Calculated properties

the aqueous cleavage of the Ge-Si bond of Ge(OH)3-SiH3 (a cluster model of SiGe) by NH2O⁻, 3 further explicit waters, etchant at 1 mol/L, associative path
functional: ωB97M-V/SMD//B3LYP-D4
remark: this method missed its lab check
relative electronic energy of the product complex (separated reactants set to zero): -99.2 kJ mol⁻¹